First-principles data

W4IrPt3 [Fmm2, orthorhombic] by SG4 -> formation energy -0.3 eV/atom
Sr6TaO8 [Fm-3m] by HSE06 hybrid DFT (remark: doubtful: it includes the strain energy of another functional's geometry) -> formation energy -2.8 eV/atom
BaV2PbO6 [P4/mmm] by WC (remark: doubtful: it includes the strain energy of another functional's geometry) -> formation energy -2.6 eV/atom
PbTiSe3 [Amm2] by r2SCAN meta-GGA -> formation energy -0.8 eV/atom
Pt2SnSi2 [P63/mmc, hexagonal] by BEEF-vdW -> formation energy -0.5 eV/atom
La4Tl2O [I4/mmm, tetragonal] by DFT-LDA -> formation energy -1.2 eV/atom
AuAlTiSe4 [I-4] by DFT-LDA -> formation energy -0.6 eV/atom
Cd2Be3Te5 [I-4m2, tetragonal] by MACE-MPA-0 (machine-learned potential) -> formation energy -0.4 eV/atom
SrMoS4 [I41/amd] by HSE06 hybrid DFT -> formation energy -1.0 eV/atom
In4HgS3 [P2/c] by GGA-PBEsol -> formation energy -0.4 eV/atom
BaRhRuSn2 [P4/nmm, tetragonal] by r2SCAN meta-GGA -> formation energy -0.4 eV/atom
NbZrN2 [C2/m, monoclinic] by r2SCAN meta-GGA -> formation energy -1.6 eV/atom
Ta3WAs4 [Cc, monoclinic] by MACE-MPA-0 (machine-learned potential) -> formation energy -0.3 eV/atom
LaCoAl4 [Cmcm, orthorhombic] by GGA-PBEsol -> formation energy -0.5 eV/atom
Mg2Pt9Ir [P4/mmm, tetragonal] by TM (remark: doubtful) -> formation energy -0.3 eV/atom
ScNbMnFe [P42/mmc, tetragonal] by MS-PBEl (remark: doubtful) -> formation energy 0.0 eV/atom